Computed values

Task: estimate the HSE result for tetragonal InCa₂O₃F (space group P4/nmm).
Answer: volume 14.6 Å³ per atom

Task: estimate the PET-OMAD-S (machine-learned potential) result for tetragonal GaIn₄As₄Sb (space group I4̄m2) (-0.75% (001) biaxial strain) (remark: without LO-TO splitting).
Answer: highest zone-center phonon 234 cm⁻¹